First-principles data

rigid-ion Morse (force field) predicts that ordered Sn0.5Ge0.5O2 in Cmmm has a compression modulus of 247 GPa.
PBEsol predicts that TaW3 in Cmmm has a compression modulus of 298 GPa.
MACE-MPA-0 (machine-learned potential) predicts that ScGaO3 in R32 has a compression modulus of 177 GPa.
MACE-MPA-0 (machine-learned potential) gives Ga4P2AsSb in R3m a compression modulus of 65 GPa.
WC predicts that Na2ZnHgH6 in Fm-3m has a compression modulus of 53 GPa.
r2SCAN predicts that Pb4TeS3 in Pm-3m has a compression modulus of 54 GPa.
PBE predicts that ordered In0.75Ga0.25N in Pm has a compression modulus of 130 GPa.
rigid-ion Morse (force field) gives Ti2GeO6 in C222 a compression modulus of 98 GPa.
SevenNet-l3i5 (machine-learned potential) predicts that Hf2SiGeO8 in C222 has a compression modulus of 191 GPa.
MEAM (force field) predicts that MnFe2Ni3 in P2/m has a compression modulus of 172 GPa.
PET-MAD-S 1.6 (machine-learned potential) predicts that CsNaF3 in Pm-3m has a compression modulus of 28 GPa.
PET-OMat-S+D3(BJ) (machine-learned potential) predicts that Sc4AlInN6 in Cmmm has a compression modulus of 201 GPa.
PET-MAD-S 1.6 (machine-learned potential) predicts that AuPb2Sn2 in Aea2 has a compression modulus of 45 GPa.
MACE-MPA-0+D3(BJ) (machine-learned potential) predicts that Cd4HgTe5 in Imm2 has a compression modulus of 39 GPa.
PET-OMat-S (machine-learned potential) gives Na3InCo2O6 in C2/m a compression modulus of 106 GPa.
SevenNet-0 (machine-learned potential) gives Sc5InO9 in Cm a compression modulus of 132 GPa.